| compound | system | theory | remark | (+1/-1) charge transition level above the VBM of amorphous La₂O₃ [eV] |
|---|---|---|---|---|
| interstitial H atom in the vicinity of the a-La₂O₃/a-SiO₂ interface | distance to interface 2 = 1.6 Å, in a-La₂O₃, local coordination 1 La + 1 O at q = +1, 3 La at q = -1 | HISS | one site in one model; the same calculation in HSE06 missed its lab check | 3.72 |